Calculated properties

- tetragonal CaAl4 in I4/mmm, tetragonal: RPBE (remark: not checked against measurements) SF, summed over both spins 16.5 Å⁻², average Fermi velocity 8.24 ×10⁵ m/s, Fermi-level DOS per atom 0.310 states/(eV atom)
- 9R Li: RPBE (remark: not checked against measurements) SF, summed over both spins 31.1 Å⁻², average Fermi velocity 8.40 ×10⁵ m/s, Fermi-level DOS per atom 0.515 states/(eV atom)
- AlTa2C MAX phase: r²SCAN + spin-orbit coupling (remark: not checked against measurements) SF, summed over both spins 21.4 Å⁻², average Fermi velocity 6.80 ×10⁵ m/s, Fermi-level DOS per atom 0.391 states/(eV atom)
- tetragonal Au2Y in I4/mmm, tetragonal: TASK (remark: not checked against measurements) SF, summed over both spins 19.8 Å⁻², average Fermi velocity 8.35 ×10⁵ m/s, Fermi-level DOS per atom 0.332 states/(eV atom)
- orthorhombic InAu3 in Pmmn, orthorhombic, a < b setting: TASK (remark: not checked against measurements) SF, summed over both spins 32.7 Å⁻², average Fermi velocity 14.4 ×10⁵ m/s, Fermi-level DOS per atom 0.269 states/(eV atom)
- orthorhombic Rh2Si in Pnma, orthorhombic: LAK (remark: not checked against measurements) SF, summed over both spins 21.5 Å⁻², average Fermi velocity 2.84 ×10⁵ m/s, Fermi-level DOS per atom 0.758 states/(eV atom)
- body-centered cubic V: TASK (remark: not checked against measurements) SF, summed over both spins 85.5 Å⁻², average Fermi velocity 5.09 ×10⁵ m/s, Fermi-level DOS per atom 1.55 states/(eV atom)
- HfNi2Si2 in I4/mmm: r²SCAN + spin-orbit coupling (remark: not checked against measurements) SF, summed over both spins 31.2 Å⁻², average Fermi velocity 5.95 ×10⁵ m/s, Fermi-level DOS per atom 0.468 states/(eV atom)
- B2 AlRu in Pm-3m, cubic: HSE06 (remark: not checked against measurements; this method has a lower state, which isn't used) SF, summed over both spins 52.7 Å⁻², average Fermi velocity 8.68 ×10⁵ m/s, Fermi-level DOS per atom 0.685 states/(eV atom)
- tetragonal W5Si3: PBEsol (remark: not checked against measurements) SF, summed over both spins 20.2 Å⁻², average Fermi velocity 4.05 ×10⁵ m/s, Fermi-level DOS per atom 0.496 states/(eV atom)
- trigonal Al3Pt2 in P-3m1, trigonal: r2SCAN (remark: not checked against measurements) SF, summed over both spins 17.8 Å⁻², average Fermi velocity 10.8 ×10⁵ m/s, Fermi-level DOS per atom 0.166 states/(eV atom)
- B1 TiC: TASK (remark: not checked against measurements) SF, summed over both spins 13.1 Å⁻², average Fermi velocity 7.58 ×10⁵ m/s, Fermi-level DOS per atom 0.113 states/(eV atom)
- AlB2-type ScB2: HSE06 (remark: not checked against measurements) SF, summed over both spins 26.6 Å⁻², average Fermi velocity 7.81 ×10⁵ m/s, Fermi-level DOS per atom 0.224 states/(eV atom)
- LiNi2Si in Fm-3m: TASK (remark: not checked against measurements) SF, summed over both spins 48.8 Å⁻², average Fermi velocity 6.76 ×10⁵ m/s, Fermi-level DOS per atom 0.499 states/(eV atom)
- beta-PbLi in Pm-3m, cubic: HSE06 (remark: not checked against measurements; the lattice has imaginary phonons at 295 K in one or more functionals) SF, summed over both spins 36.4 Å⁻², average Fermi velocity 16.6 ×10⁵ m/s, Fermi-level DOS per atom 0.306 states/(eV atom)
- hexagonal Cu5Ca in P6/mmm, hexagonal: HSE06 (remark: not checked against measurements) SF, summed over both spins 31.8 Å⁻², average Fermi velocity 10.7 ×10⁵ m/s, Fermi-level DOS per atom 0.287 states/(eV atom)
- Heusler InAg2Li: PBEsol (remark: not checked against measurements) SF, summed over both spins 32.8 Å⁻², average Fermi velocity 13.0 ×10⁵ m/s, Fermi-level DOS per atom 0.274 states/(eV atom)
- cubic Rh3Hf in Pm-3m, cubic: HSE06 (remark: not checked against measurements) SF, summed over both spins 37.9 Å⁻², average Fermi velocity 7.02 ×10⁵ m/s, Fermi-level DOS per atom 0.576 states/(eV atom)
- A15 Mo3Sn in Pm-3n: TASK (remark: not checked against measurements) SF, summed over both spins 31.2 Å⁻², average Fermi velocity 6.12 ×10⁵ m/s, Fermi-level DOS per atom 0.534 states/(eV atom)
- orthorhombic Pd2Ta in Immm, orthorhombic: LAK (remark: not checked against measurements) SF, summed over both spins 31.7 Å⁻², average Fermi velocity 6.07 ×10⁵ m/s, Fermi-level DOS per atom 0.563 states/(eV atom)
- tetragonal Al3Os2 in I4/mmm, tetragonal: r2SCAN (remark: not checked against measurements) SF, summed over both spins 19.2 Å⁻², average Fermi velocity 6.32 ×10⁵ m/s, Fermi-level DOS per atom 0.296 states/(eV atom)
- Cu2TiAl in Fm-3m: RPBE (remark: not checked against measurements) SF, summed over both spins 25.8 Å⁻², average Fermi velocity 4.98 ×10⁵ m/s, Fermi-level DOS per atom 0.457 states/(eV atom)
- orthorhombic AlMgSi in Pnma, orthorhombic: HSE06 (remark: not checked against measurements) SF, summed over both spins 20.6 Å⁻², average Fermi velocity 10.7 ×10⁵ m/s, Fermi-level DOS per atom 0.228 states/(eV atom)
- tetragonal Al5Ni2Zr in I4/mmm, tetragonal: LAK (remark: not checked against measurements) SF, summed over both spins 18.1 Å⁻², average Fermi velocity 5.90 ×10⁵ m/s, Fermi-level DOS per atom 0.290 states/(eV atom)
- CaNi2Ge2 in I4/mmm: TASK (remark: not checked against measurements) SF, summed over both spins 30.9 Å⁻², average Fermi velocity 6.03 ×10⁵ m/s, Fermi-level DOS per atom 0.547 states/(eV atom)
- D019 Rh3Mo: LAK (remark: not checked against measurements) SF, summed over both spins 34.1 Å⁻², average Fermi velocity 4.37 ×10⁵ m/s, Fermi-level DOS per atom 0.843 states/(eV atom)
- cubic BeCu in Pm-3m, cubic: r2SCAN (remark: not checked against measurements) SF, summed over both spins 48.1 Å⁻², average Fermi velocity 12.3 ×10⁵ m/s, Fermi-level DOS per atom 0.233 states/(eV atom)
- cubic Cu2LiGe in Fm-3m, cubic: RPBE (remark: not checked against measurements) SF, summed over both spins 31.0 Å⁻², average Fermi velocity 10.5 ×10⁵ m/s, Fermi-level DOS per atom 0.248 states/(eV atom)
- CoSn-type PbRh: r²SCAN + spin-orbit coupling (remark: not checked against measurements; the lattice has imaginary phonons at 295 K in one or more functionals) SF, summed over both spins 19.3 Å⁻², average Fermi velocity 7.70 ×10⁵ m/s, Fermi-level DOS per atom 0.364 states/(eV atom)
- B2 CuSc in Pm-3m, cubic: HSE06 (remark: not checked against measurements) SF, summed over both spins 34.0 Å⁻², average Fermi velocity 7.15 ×10⁵ m/s, Fermi-level DOS per atom 0.534 states/(eV atom)
- hexagonal RuHfP: HSE06 (remark: not checked against measurements; the lattice has imaginary phonons at 295 K in one or more functionals) SF, summed over both spins 15.8 Å⁻², average Fermi velocity 3.60 ×10⁵ m/s, Fermi-level DOS per atom 0.523 states/(eV atom)
- orthorhombic Ga in Cmcm, orthorhombic: r2SCAN (remark: not checked against measurements; the lattice has imaginary phonons at 295 K in one or more functionals) SF, summed over both spins 42.6 Å⁻², average Fermi velocity 16.7 ×10⁵ m/s, Fermi-level DOS per atom 0.309 states/(eV atom)